Simulation summary

Crystal; Case; Method; Remark; Result
a bilayer of WSiGeN4 (N-Ge-N-W-N-Si-N from the bottom) on WSiGeN4 (N-Si-N-W-N-Ge-N from the bottom) in AbBcBbA AcCbCcA stacking; sites lettered from the bottom, anions in capitals; r²SCAN+rVV10; not checked against measurements; "ΔE vs. AbBcBbA BaAcAaB stacking 90.68 meV per unit cell; vertical separation between the closest atomic planes of neighboring layers 3.384 Å"
bilayer of MoSiGeN4 (N-Si-N-Mo-N-Ge-N from the bottom) on MoSiGeN4 (N-Ge-N-Mo-N-Si-N from the bottom) with its upper layer shifted 7/12 of the cell's long diagonal from AbBcBbA AcCbCcA stacking; sites lettered from the bottom, anions in capitals, AbBcBbA BaAcAaB is at 1/3; r²SCAN+rVV10; not checked against measurements; "ΔE vs. AbBcBbA BaAcAaB stacking 49.65 meV per unit cell; vertical separation between the closest atomic planes of neighboring layers 3.129 Å"
a bilayer of MoSiGeN4 (N-Si-N-Mo-N-Ge-N from the bottom) on WSi2N4 with its upper layer shifted 5/12 of the cell's long diagonal from AbBcBbA AcCbCcA stacking; sites lettered from the bottom, anions in capitals, strained to a common lattice, AbBcBbA BaAcAaB is at 1/3; r²SCAN+rVV10; not checked against measurements; "ΔE vs. AbBcBbA BaAcAaB stacking 15.60 meV per unit cell; vertical separation between the closest atomic planes of neighboring layers 2.964 Å; ΔV (top vacuum − bottom vacuum) -577.4 mV"
antiparallel bilayer of MoGe2N4 in AbBcBbA CbBaBbC stacking; atomic planes listed from the bottom, A/B/C for anions and a/b/c for cations; HSE06-D3(BJ) on r²SCAN+rVV10 geometries; "not checked against measurements; sensitive to the layer spacing, which this method didn't relax"; ΔE vs. AbBcBbA BaAcAaB stacking 63.18 meV per unit cell